First-principles data

When La3Ni2Si3 in No. 63 is calculated with r2SCAN meta-GGA, the a is 4.133 Å, the cell length b is 11.03 Å, the lattice parameter c is 15.40 Å, the density ρ is 5.854 g/cm^3, the average nearest-neighbour interatomic distance is 2.647 Å and the shortest interatomic contact is 2.396 Å.
We ran r2SCAN meta-GGA on Y5Co2Si in No. 69 and found that its a is 10.48 Å, its cell length b is 10.49 Å and its lattice parameter c is 13.44 Å.
When the Si_As defect (site 2 of 4) in In6NPAs4 in No. 6 (1 in 8) is calculated with r2SCAN meta-GGA, the a is 5.906 Å, the cell length b is 4.077 Å, the lattice parameter c is 12.63 Å, the average bond length at the dopant site (4 nearest neighbors) is 2.581 Å and the change in cell volume per atom is -0.454 %.
When the Rh_Ag defect in chalcopyrite AgInS2 (1 in 8) is calculated with r2SCAN meta-GGA, the a is 5.884 Å, the lattice parameter c is 11.26 Å, the average bond length at the dopant site (4 nearest neighbors) is 2.395 Å and the change in cell volume per atom is -0.977 %.